Simulation summary

[r2SCAN + transition-state theory] an interstitial H2 molecule in amorphous InGaZnO4 of low density (5.24 g/cm³), mean over sites beside voids (remark: a learned potential made the glass; not checked against measurements): log10 of the lowest-barrier hop's rate per second (charge 0, from H2 to one H on metal and a hydroxyl, at 100 °C) = 4.8, log10 of the lowest-barrier hop's rate per second (charge 0, from H2 to one H on metal and a hydroxyl, at 250 °C) = 6.5, log10 of the lowest-barrier hop's rate per second (charge 0, from H2 to one H on metal and a hydroxyl, at 400 °C) = 7.4